Task: estimate the r2SCAN on HSE06 geometries result for Hf on Al's site next to a vacancy of Al in wurtzite AlN (P63mc) (charge 0, spin 1, about Cs symmetry, nucleus: N with 2 Al at 1.81 Å and 1 Hf at 1.95 Å, 3.31 Å from the atom with the most spin) (remark: in a test radical the isotropic part was over 25% off the all-electron value).
Answer: ¹⁴N isotropic hyperfine coupling constant 3.48 MHz and nitrogen-14 anisotropic hyperfine parameter (A∥ − a)/2 1.38 MHz

Task: estimate the DD-PBE0 on HSE06 geometries result for Al on Si's site next to F on O's site in Si2N2O (Cmc21) (charge -1, spin 1/2, about C1 symmetry, nucleus: N with 2 Si at 1.69 to 1.70 Å and 1 Al at 1.87 Å, 3.72 Å from the atom with the most spin) (remark: this charge is never the stable one).
Answer: ¹⁴N isotropic hyperfine coupling constant 17.5 MHz, nitrogen-14 anisotropic hyperfine parameter (A∥ − a)/2 1.53 MHz, C_Q(¹⁴N) -1.88 MHz and net spin within the atom's Voronoi cell 0.039 electrons

Q: What does DD-PBE0 on HSE06 geometries give for C_B-Al_B in h-BN (P63/mmc) (at the measured lattice, charge 0, spin 1/2, about C1 symmetry, nucleus: N with 1 C at 1.43 Å and 2 B at 1.45 to 1.49 Å, 1.43 Å from the atom with the most spin)?
A: The ¹⁴N isotropic hyperfine coupling constant is -4.78 MHz, the nitrogen-14 anisotropic hyperfine parameter (A∥ − a)/2 is 1.03 MHz, the C_Q(¹⁴N) is 2.44 MHz and the net spin within the atom's Voronoi cell is 0.021 electrons.

Task: estimate the PBEsol on HSE06 geometries result for Tc_Si in beta-N4Si3 (charge +1, spin 1, about Cs symmetry, nucleus: N with 2 Si at 1.73 to 1.75 Å and 1 Tc at 1.88 Å, 1.88 Å from the atom with the most spin, mean of 2 alike).
Answer: ¹⁴N isotropic hyperfine coupling constant -0.74 MHz, nitrogen-14 anisotropic hyperfine parameter (A∥ − a)/2 2.96 MHz, C_Q(¹⁴N) -1.52 MHz and net spin within the atom's Voronoi cell 0.154 electrons

Q: What does DD-PBE0 on HSE06 geometries give for N_O-Ga_Al in α-Al2O3 (R-3c) (charge +2, spin 1/2, about C1 symmetry, nucleus: N with 1 O at 1.44 Å and 3 Al at 1.96 to 2.10 Å, part of the defect and with the most spin)?
A: The ¹⁴N isotropic hyperfine coupling constant is 34.2 MHz, the nitrogen-14 anisotropic hyperfine parameter (A∥ − a)/2 is 40.5 MHz, the C_Q(¹⁴N) is -7.76 MHz and the net spin within the atom's Voronoi cell is 0.753 electrons.

Task: estimate the DD-PBE0 on HSE06 geometries result for Rh_Ga in wurtzite GaN (P63mc) (charge -1, spin 3/2, about C3v symmetry, nucleus: N with 4 Ga at 1.95 to 1.96 Å, 3.24 Å from the atom with the most spin).
Answer: ¹⁴N isotropic hyperfine coupling constant 1.93 MHz, nitrogen-14 anisotropic hyperfine parameter (A∥ − a)/2 0.21 MHz, C_Q(¹⁴N) 0.02 MHz and net spin within the atom's Voronoi cell 0.015 electrons

Q: What does HSE06 give for N_O-F_O in zircon-type O4SiZr (charge +1, spin 1/2, about Cs symmetry, nucleus: N with 1 Si at 1.74 Å and 2 Zr at 2.22 to 2.30 Å, part of the defect and with the most spin)?
A: The ¹⁴N isotropic hyperfine coupling constant is 23.1 MHz, the nitrogen-14 anisotropic hyperfine parameter (A∥ − a)/2 is 38.9 MHz, the C_Q(¹⁴N) is 5.66 MHz, the quadrupole asymmetry parameter is 0.21, the net spin within the atom's Voronoi cell is 0.873 electrons and the local s-channel spin population (PAW-sphere projection) is 0.019 electrons.

Q: What does HSE06 give for C on O's site next to N on O's site in HfZrO4 (Pc) (polar orthorhombic phase, Hf and Zr in alternate (001) planes, charge 0, spin 1/2, on the O site with 2 Hf and 2 Zr at a mean 2.19 Å and the O site with 2 Hf and 2 Zr at a mean 2.19 Å, about C1 symmetry, nucleus: N with 1 C at 1.43 Å, 2 Zr at 2.15 to 2.17 Å and 2 Hf at 2.41 to 2.56 Å, part of the defect, 1.43 Å from the atom with the most spin)?
A: The ¹⁴N isotropic hyperfine coupling constant is 3.13 MHz, the nitrogen-14 anisotropic hyperfine parameter (A∥ − a)/2 is 7.98 MHz, the net spin within the atom's Voronoi cell is 0.163 electrons, the local s-channel spin population (PAW-sphere projection) is 0.003 electrons and the l = 1 component of the spin population in the atom's PAW sphere is 0.092 electrons.